DFT results

monoclinic HfO2, F-F pair (F_O–F_i), charge -1, spin 1/2, on the O site with 3 Hf at a mean 2.08 Å, about C1 symmetry, nucleus: Hf with 7 O at 2.07 to 2.30 Å, 3.27 Å from the atom with the most spin by DD-PBE0 on HSE06 geometries (remark: hardly checked against measurements for such a metal; the orbital term is left out, and may be large; the isotropic part lacks core polarization) => isotropic component of the ¹⁷⁷Hf hyperfine tensor -14.7 MHz, ¹⁷⁷Hf dipolar HFC A_dip (A∥ = A_iso + 2A_dip) 5.28 MHz